Calculated properties

When the aqueous equilibrium [CeF4(H2O)4] + F⁻ ⇌ [CeF5(H2O)2]⁻ + 2 H2O is calculated with ωB97M-V/SMD//B3LYP-D4 with no outer waters (remark: this method missed its lab check; the method's mean absolute error on like measurements is 8.1 log units), the decadic logarithm of the complexation constant at 25 °C is 17.5 and the standard Gibbs free energy change for the reaction at 25 °C is -99.7 kJ mol⁻¹.